Computed values

PBEsol run on Pt-Sn compound Pt7Sn3 (space group C2/m), (100) facet, 7.6 Å thin film finished: E_surf = 1.10 J m-2
PBEsol run on (11-20)-oriented RhBaO6I surface (space group P312), 10.5 Å thin film finished: E_surf = 0.85 J m-2
PBEsol run on Ce-Ru-Sn compound CeRu4Sn6 (space group I-42m), (001) facet, 9.7 Å thin film finished: E_surf = 1.55 J m-2
PBEsol run on calcium bismuth fluoride Ca2BiF (space group P4/nmm), (100) facet, 11.6 Å thin film finished: E_surf = 0.65 J m-2
HSE06 run on TaMn5Al4 (space group P4/mmm), (101) surface, 11.7 Å film (remark: doubtful: it includes the strain energy of another functional's geometry) finished: E_surf = 1.53 J m-2
HSE06 run on Pt-Cu-Al compound PtCu2Al (space group C2/m), (010) facet, 5.5 Å thin film (remark: doubtful: it includes the strain energy of another functional's geometry) finished: E_surf = 1.78 J m-2
r2SCAN+rVV10 run on magnesium carbide MgC2 (space group P42/mnm), (100) facet, 15.7 Å thin film finished: E_surf = 1.29 J m-2
PBEsol run on Zr-Rh-Au compound Zr2RhAu6 (space group C2/m), (100) facet, 12.0 Å thin film finished: E_surf = 1.48 J m-2
HSE06 run on magnesium gallium nitride Mg6Ga2N (space group Fm-3m), (111) facet, 14.9 Å thin film (remark: doubtful: it includes the strain energy of another functional's geometry) finished: E_surf = 0.72 J m-2
PBEsol run on rock-salt SrS (space group Fm-3m), (110) surface, 8.4 Å film finished: E_surf = 0.87 J m-2
PET-MAD-S 1.6 (machine-learned potential) run on (010)-oriented Pb3S2Se surface (space group P21/m), 8.4 Å thin film finished: E_surf = 0.28 J m-2
PET-OMat-S (machine-learned potential) run on Sc3NiAl3Si2 (space group P-62m), (10-10) surface, 17.0 Å film finished: E_surf = 1.35 J m-2